DFT results

Q: What does r2SCAN+rVV10//rev-vdW-DF2 give for the reaction HI* + O* → OH* + I* on Al-terminated NiAl(100) (remark: not checked against measurements)?
A: The energy change of the surface reaction, each species adsorbed on its own is -2.28 eV.

Q: What does optB88-vdW//rev-vdW-DF2 give for dissociation of adsorbed CH3OH into adsorbed CH3 and OH on Ir(211) with 1.6 cyclopentadienyl (Cp) per nm² already adsorbed (1.82 nm² surface supercell) (remark: not checked against measurements)?
A: The energy change of the surface reaction, each species adsorbed on its own is -1.00 eV.

Task: estimate the r2SCAN+rVV10//rev-vdW-DF2 result for the reaction Si3H8* → SiH3SiH2* + SiH3* on Ni-terminated δ-Ni2Si(100) (axes b < a < c) precovered with 5.7 Cl per nm² (1.05 nm² cell) (remark: not checked against measurements; an adsorbed state may be short-lived; it may split as it lands; the layer rearranges into a higher form than its reference, and a lower one may exist; an adsorbate has partly split).
Answer: energy change of the surface reaction, each species adsorbed on its own -1.94 eV

Q: What does rev-vdW-DF2 give for the dissociation of adsorbed CH3CH2OH into CH3CH2O* and H* on Ru(0001) carrying 0.6 p-cymene per nm² (1.59 nm² cell, cymene: p-cymene) (remark: not checked against measurements)?
A: The energy change of the surface reaction, each species adsorbed on its own is -0.70 eV.

Task: estimate the rev-vdW-DF2 result for the surface reaction CH3CH2CH2CH3_ads → CH3CH2CH2CH2_ads + H_ads on RuAl(110), Al/Ru termination (remark: not checked against measurements).
Answer: energy change of the surface reaction, each species adsorbed on its own -0.14 eV

Q: What does RPBE//rev-vdW-DF2 give for the decomposition of CH3CHCH* into CH2CHCH* and H* over Ni/Si-terminated NiSi(010) (lattice constants ordered b < a < c) (remark: not checked against measurements)?
A: The energy change of the surface reaction, each species adsorbed on its own is 0.03 eV.

Task: estimate the HSE06-D3(BJ)//r2SCAN+rVV10 result for the reaction O-H* + WF6 → O-WF5* + HF (first ligand exchange) on hydroxylated m-HfO2(-111) surface with 2.3 nm⁻² terminal OH, 2.3 nm⁻² bridging OH and 2.3 nm⁻² H2O (1.31 nm² surface cell) (remark: not checked against measurements).
Answer: overall reaction energy at the most favourable site found (isolated reactants → isolated products) -1.59 eV

Q: What does r2SCAN+rVV10//rev-vdW-DF2 give for the splitting of Al(CH3)2* into Al(CH3)* and CH3* on the Ni2Al3(10-11) surface with aluminum as the outermost layer (remark: this method puts whole depositions too far uphill)?
A: The energy change of the surface reaction, each species adsorbed on its own is -0.61 eV.

Q: What does optB88-vdW//rev-vdW-DF2 give for SiBr3CH3* → SiBr2CH3* + Br* on the Si-terminated Mo5Si3(110) surface (remark: not checked against measurements; an adsorbed state has a lower form, perhaps behind a barrier)?
A: The energy change of the surface reaction, each species adsorbed on its own is -1.56 eV.

Q: What does RPBE//rev-vdW-DF2 give for the reaction MoCp2Cl2* + H* → MoCpCl2* + CpH* on Mo(110) (remark: this method puts whole depositions too far uphill)?
A: The energy change of the surface reaction, each species adsorbed on its own is -2.10 eV.

Task: estimate the rev-vdW-DF2//r2SCAN+rVV10 result for the etch step (*Si)2(*SiF)SnF + F2(g) → (*Si)2SnF2 + *SiF2 (F2 breaking the Sn-Si dimer bond; Sn in place of the reacting Si atom) on F-terminated Si(100)-(2×1) (one F per dimer atom) (1.18 nm² supercell) (remark: not checked against measurements).
Answer: reaction energy from separated reactants to product -7.19 eV

Q: What does rev-vdW-DF2//r2SCAN+rVV10 give for the ligand transfer O* + BBr3 → O-BBr2* + Br*, which hands Br to a top Zr atom (originally bonded to 6 O) on clean monoclinic ZrO2(-111) surface (surface unit cell of 1.33 nm²) (remark: not checked against measurements; the ligand ends on another atom)?
A: The reaction energy from the separated reactants to the product is -2.95 eV.

Q: What does rev-vdW-DF2 give for C2H2* → CHC* + H* on the Mo/Si-terminated (110) surface of tetragonal MoSi2 (remark: not checked against measurements)?
A: The energy change of the surface reaction, each species adsorbed on its own is 1.05 eV.

Task: estimate the rev-vdW-DF2//r2SCAN+rVV10 result for the etch step *AlH2 + *H → AlH3(g) (the Al is an adatom, and takes H from the terrace) on Al(111) with a terrace H coverage of 8.2 nm⁻² (surface unit cell of 1.10 nm²) (remark: not checked against measurements; includes a rearrangement of the surface).
Answer: ΔEr for forming the adsorbed products, before they desorb -0.36 eV and ΔE_des of the gaseous product 0.86 eV

Q: What does RPBE//r2SCAN+rVV10 give for the reaction O-Y(MeCp)2* + H2O → O-Y(MeCp)(OH)* + MeCpH (co-reactant's ligand exchange; following O-H* + Y(MeCp)3 → O-Y(MeCp)2* + MeCpH; the grafted Y is bonded to one O and one OH of the surface) on α-cristobalite SiO2(101) at a hydroxyl coverage of 4.9 nm⁻² (one OH per silanol Si) (1.63 nm² surface cell) (remark: not checked against measurements)?
A: The ΔE_rxn (separated reactants → separated products) is -0.03 eV, the overall reaction energy at the most favourable site found (isolated reactants → isolated products) is -1.05 eV, the reaction energy ΔE from non-interacting reactants to adsorbed products, desorption not included is -0.26 eV and the volatile by-product desorption energy is 0.23 eV.

Task: estimate the rev-vdW-DF2 result for SiCl2* → SiCl* + Cl* on F-precovered, Si-terminated Mo3Si(110) (14.8 F/nm²) (1.35 nm² surface supercell) (remark: not checked against measurements; the surface itself rearranges; the layer rearranges into a lower form than its reference; the layer rearranges into a higher form than its reference, and a lower one may exist; the layer has a lower arrangement that the search missed; may include a further rebuilding of the surface).
Answer: energy change of the surface reaction, each species adsorbed on its own 0.14 eV

Task: estimate the ωB97M-V//r2SCAN+rVV10 result for the ligand transfer O* + PF5 → O-PF4* + F*, which hands F to a top Mg atom (originally bonded to 5 O) on unpassivated MgO(100) surface (surface unit cell of 1.41 nm²) (remark: not checked against measurements; includes a rearrangement of the surface).
Answer: reaction energy from the separated reactants to the product -0.57 eV

Task: estimate the optB88-vdW//rev-vdW-DF2 result for the reaction CoCl2* + Si* → CoCl* + SiCl* on Co/Si-terminated CoSi2(110) (remark: this method puts whole depositions too far uphill).
Answer: energy change of the surface reaction, each species adsorbed on its own -1.00 eV

Q: What does rev-vdW-DF2//r2SCAN+rVV10 give for the etch step CCl4(g) → CCl3 (on 1 Sr) + Cl (on 2 Sr), where the CCl3 is held only through its Cl, with no bond from its C to the surface (CCl4 breaking its C-Cl bond) on clean tetragonal SrTiO3(001) with SrO as the outermost layer (surface unit cell of 1.21 nm²) (remark: not checked against measurements; the path was followed in a higher electronic state)?
A: The reaction energy from the separated reactants to the product is 0.50 eV.

Q: What does RPBE//rev-vdW-DF2 give for the reaction Zr(CH3CH(CH2)CH3)CpCl2* → Zr(CH3C(CH2)CH3)CpCl2* + H* on Al-terminated D023-ZrAl3(110) (remark: this method puts whole depositions too far uphill; a bond is so stretched that an adsorbate may be little more than its pieces)?
A: The energy change of the surface reaction, each species adsorbed on its own is 0.45 eV.

Task: estimate the rev-vdW-DF2 result for Rh(CH2CHCH2)* + O* -> Rh(CH2CHCH)* + OH* on Rh (100) (remark: this method puts whole depositions too far uphill).
Answer: energy change of the surface reaction, each species adsorbed on its own -0.14 eV

Q: What does RPBE//rev-vdW-DF2 give for the reaction Ti(cyclo[CCHCHCHCHCH])(C6H6)* → Ti(C6H6)* + cyclo[CCHCHCHCHCH]* on Si-terminated TiSi(210) (axes b < c < a) (remark: this method puts whole depositions too far uphill; an adsorbate's ring lies on the surface, and has nearly left its metal)?
A: The energy change of the surface reaction, each species adsorbed on its own is -0.43 eV.

Task: estimate the r2SCAN on r2SCAN+rVV10 geometries result for the reaction Si-CH3 + H2S → Si-SH + CH4 of one molecule with one Si-CH3 bond in amorphous organosilicate dielectric (SiCOH) containing one -CH3 group per silicon atom (simulated as Si22C22O33H66) (at one typical 1.84 Å bond, attacked Si bonded to O at 1.62, 1.63, 1.63 Å and C at 1.84 Å, leaving C bonded to 3 H and 1 Si at 111°, 111° and 111° to the bond) (remark: the same calculation in r2SCAN+rVV10 missed its lab check on reaction energies; the glass is a bond-switching model).
Answer: E_products − E_reactants (free molecule and empty glass as reactants, byproduct removed to the gas phase) -0.62 eV

Q: What does RPBE//rev-vdW-DF2 give for CF3C(O)CHC(CF)O* → CF2C(O)CHC(CF)O* + F* on Al/Cu-terminated η2-CuAl(001) (axes b < c < a) (remark: not checked against measurements)?
A: The energy change of the surface reaction, each species adsorbed on its own is -1.03 eV.

Q: What does r2SCAN on r2SCAN+rVV10 geometries give for the reaction Sn-O + HBr → Sn-Br + H-O of one molecule with one Sn-O bond in amorphous SnO2 (at one 1.93 Å bond picked for a low transition state, with the attacked Sn bonded to 5 O, and the leaving O to 2 Sn at an angle of 128° to the bond) (remark: the same calculation in r2SCAN+rVV10 missed its lab check on reaction energies; a learned potential made the glass; the search is unsure in glasses with a metal; the molecule falls apart with no barrier; the attacked bond doesn't fully break)?
A: The ΔE_rxn (vs. free molecule + empty glass, negative = favourable) is 0.76 eV.

Q: What does r2SCAN+rVV10//rev-vdW-DF2 give for the H2O* + I* → HI* + OH* reaction on the θ phase of CuAl2, (101) surface, Al/Cu-terminated (remark: not checked against measurements)?
A: The energy change of the surface reaction, each species adsorbed on its own is 0.93 eV.

Task: estimate the r2SCAN on r2SCAN+rVV10 geometries result for the reaction Ge-S + HCl → Ge-Cl + H-S of one molecule with one Ge-S bond in GeS2 in non-crystalline form (for one 2.35 Å Ge–S bond chosen for its low-energy transition state, attacked Ge coordinated by 2 S, leaving S by 2 Ge, Ge–S–Ge angle 83°) (remark: the same calculation in r2SCAN+rVV10 missed its lab check on reaction energies; a learned potential made the glass; the attacked bond doesn't fully break).
Answer: ΔE_rxn (vs. free molecule + empty glass, negative = favourable) -0.47 eV

Q: What does RPBE//r2SCAN+rVV10 give for the etch step CF3I(g) → CF3 (on 1 Ga) + I (on 1 Ga), where the CF3 is held only through its F, with no bond from its C to the surface (CF3I breaking its C-I bond) on bare GaN(10-10) (0.99 nm² cell) (remark: not checked against measurements; a far lower form of the product probably exists)?
A: The reaction energy from separated reactants to product is 1.16 eV.

Task: estimate the PBE0-D3(BJ) on r2SCAN+rVV10 geometries result for the reaction Si-H + CH3OH → Si-OCH3 + H2 of one molecule with one Si-H bond in amorphous SiC:H dielectric whose H atomic fraction is 42% (represented by Si40C44H60) (one typical 1.49 Å Si–H bond, bonded neighbours: 1 H and 3 C for the target Si, 1 Si for the outgoing H) (remark: the same calculation in r2SCAN+rVV10 missed its lab check on reaction energies; the glass is a bond-switching model).
Answer: E_products − E_reactants (free molecule and empty glass as reactants, byproduct removed to the gas phase) -0.38 eV

Task: estimate the RPBE//rev-vdW-DF2 result for the elementary step SiHF3* → SiHF2* + F* on the Si-terminated (210) surface of HfSi (cell with b < c < a) (remark: not checked against measurements).
Answer: energy change of the surface reaction, each species adsorbed on its own -0.20 eV

Task: estimate the RPBE//r2SCAN+rVV10 result for the etch step (*NH)(*O)Si(OH)2 + H2O(g) → (*NH)Si(OH)3 + *OH (H2O breaking the Si-O back bond; once the site has reacted with 1 H2O) on NH2/OH/NH-terminated a-Si2N2O (1.7, 3.4 and 3.4 groups/nm², respectively) (at the silicon atom originally bound to oxygen at 1.62, 1.63 and 1.66 Å and to nitrogen at 1.71 Å, with the 1.66 Å bond being cleaved, 1.18 nm² slab model) (remark: not checked against measurements; its edge-sharing tetrahedra may be unusually reactive; one patch of a glass that a learned potential made; one site of one small amorphous model; the surface is metastable, as it has a lower form).
Answer: reaction energy from separated reactants to product 0.47 eV

Q: What does RPBE//r2SCAN+rVV10 give for the reaction AlMe3 → AlMe2* + Me* (dissociative adsorption) on W(110)-(2×1)-O surface (0.5 ML, threefold hollow sites) (surface cell area 1.13 nm²) (remark: not checked against measurements)?
A: The reaction energy relative to the separated reactants is -0.71 eV and the ΔE_rxn from the separated reactants to the product, at the most favourable site found is -0.77 eV.